Mg19SiN10S2 (space group P63/mmc), (0001) surface by r2SCAN meta-GGA (remark: may be polar) -> surface energy σ 1.3 J/m²
AgSbSe (space group P-3m1) by r2SCAN+rVV10 -> volume per atom 25 Å3/atom
Fe3InO6 (space group P-3m1) by r2SCAN+rVV10 -> calculated density 5.69 g/cc, E_hull (compound itself excluded from the hull) 79 meV/atom, E_coh 5.15 eV atom⁻¹
CuHg3AlO5 (space group P2_1) by r2SCAN meta-GGA -> volume per atom 15 Å3/atom